Computed values

Ta (110) (Im3̄m) on a Li₂ZrF₆ (101̄0) (P3̄1m) substrate by r2SCAN+rVV10 with HSE06 band edges (remark: this method failed a lab check: a barrier's change between two metals on one substrate) -> φBn 1.35 eV, φBp 7.63 eV
P63/mmc Ti(0001) on I-42d SiO2(101) by r2SCAN+rVV10 with HSE06 band edges (remark: this method failed a lab check: a barrier's change between two metals on one substrate) -> φBn 2.54 eV, φBp 5.28 eV; vs measured: Ti on SiO2 (amorphous): Schottky barrier for electrons 2.7 eV (film, metal-SiO2-Si(100) tunnel diodes, oxide 2-4 nm, mean value, C-V curves)
Hf₃Rh₅/BeTe (001) Schottky junction by r2SCAN with HSE06 band edges (remark: this method failed its lab check) -> φBn 2.31 eV, φBp 0.09 eV
Fe (110) (Im3̄m) on a Sm₂O₂Te (103) (I4/mmm) substrate by r2SCAN+rVV10 with HSE06 band edges (remark: this method failed a lab check: a barrier's change between two metals on one substrate; 4f levels left out) -> φBn 0.41 eV, φBp 1.61 eV
NbSi₂/GaN (0001̄) Schottky junction by r2SCAN with HSE06 band edges (remark: this method failed its lab check) -> φBn 0.85 eV, φBp 2.30 eV
P4/mmm TiAlN2(001) [rock salt (100)] on P63/m Si3N4(10-10) by r2SCAN+rVV10 with HSE06 band edges (remark: this method failed a lab check: a barrier's change between two metals on one substrate) -> φBn 2.17 eV, φBp 3.62 eV
IrSn/GaAs (001) Schottky junction by r2SCAN with HSE06 band edges (remark: this method failed its lab check) -> φBn 0.64 eV, φBp 0.59 eV
GaN covered by HfSnO₄ by r2SCAN with hybrid band edges (remark: a learned potential made the glass; this method failed a lab check: barrier for electrons) -> electron tunneling barrier 0.09 eV